Computed values

Within LDA, InGa2P3 (space group Imm2) is found to have a mean atomic volume of 21.2 Å3/atom.

AgSrN (space group P42/mmc) was studied in GGA-PBE, where its mean atomic volume equals 20.2 Å3/atom.